Simulation summary

1. interstitial H near the interface of SiO2 on the polar faces of 4H-SiC (model 3), 0.1 Å into the amorphous SiO2 from interface 2, the C face, (000-1), of 4H-SiC against SiO2, bonded to 1 C at charge +1, bonded to 1 Si at charge -1: HSE06 (remark: one site in one model; a metastable level; this method missed its lab check) transition level above valence band of 4H-SiC (+1/0) 3.04 eV, transition level below conduction band of 4H-SiC (+1/0) 0.09 eV, transition level above valence band of amorphous SiO2 (+1/0) 5.67 eV, transition level below conduction band of amorphous SiO2 (+1/0) 1.80 eV